Calculated properties

amorphous 76.5TiO2·14.8Nb2O5·8.6Lu2O3 by r²SCAN+rVV10 (remark: a learned potential made the glass) => volumetric mass density 4.90 g/cc
amorphous Nb21Bi6Te73 oxide by r²SCAN+rVV10 (remark: a learned potential made the glass) => mass per unit volume 5.521 g/cc, Young's modulus of elasticity 51.551 GPa, mean cation coordination number 4.495, average bond distance 1.993 Å, energy of formation -1.538 eV per atom
amorphous 77Al2O3·23La2O3 by r²SCAN+rVV10 (remark: a learned potential made the glass) => volumetric mass density 4.07 g/cc
amorphous As12Se88 by r²SCAN+rVV10 (remark: a learned potential made the glass) => volumetric mass density 4.25 g/cc